Calculated properties

| Crystal | Symmetry | System | Theory | Remark | Result | measured |
|---|---|---|---|---|---|---|
| lead dioxide (PbO2) | I41/amd | (100) biaxial strain, ε = +1% | DFT-PBEsol | - | density of states N(E) averaged over approximately EF ± 0.2 eV 0.597 states/eV per atom; strain energy 1.903 meV atom⁻¹; mean in-plane stress (negative in compression) 1.814 GPa | - |
| AlB5N3As3 | Amm2 | - | DFT (LDA) | - | computed E_gap 0.00 eV | - |
| Mn2NiGa3 | P4/mmm | - | BLYP | doubtful: it includes the strain energy of another functional's geometry | enthalpy of formation -0.01 eV per atom | - |
| sulfur (S) | P3221 | - | DFT-PBEsol | - | mass per unit volume 2.144 g cm⁻³; mean NN distance 2.074 Å; a-axis lattice constant 4.422 Å; lattice parameter c 4.398 Å; average nearest-neighbor distance at the 6-coordinate S site 2.968 Å | S (octahedral (orthorhombic), Fddd): density 2.07 g/cm³ (273 K) |
| BaAgCuSb2 | P4/nmm | - | DFT-PBEsol | - | volume 24.2 Å3/atom | - |
| Ba3SnO5 | P-43m | - | rigid-ion Morse (force field) | doubtful: the cell is unstable against strain in DFT | bulk modulus B0 51 GPa | - |
| FePtNi2 | P4/mmm | - | DFT-PBEsol | - | bulk modulus B0 233 GPa | - |
| C4H5BrClN3 | P-1 | (001) biaxial strain, ε∥ = +4.5%, ε⊥ = 0 | HSE06+D3 | - | electron band mass 3.85 m0 | - |
| Sc2CS | P-4m2 | - | PET-OMat-S (machine-learned potential) | - | bulk modulus B0 86 GPa | - |
| WSI4 | P-1 | - | HSE06+D3(BJ) | - | lowest photon energy hν with α ≥ 10 μm⁻¹ 1.388 eV; optical reflectance for 589 nm light 27.87 %; refractive index n (λ = 589 nm) 2.732; k at 589 nm 1.106; refractive index n (λ = 193 nm) 1.770; k at 193 nm 1.296 | - |
| wurtzite manganese sulfide | - | at p = 1.5 GPa | WC | not the ground state | density of states N(E) averaged over approximately EF ± 0.2 eV 0.612 states/eV per atom; mean magnitude of the group velocity on the Fermi surface 2.104 10⁵ m/s; spin polarization near EF -42.18 % | - |
| PdCo3GeSi3 | R3 | - | DFT-PBEsol | - | volume 11.7 Å3/atom | - |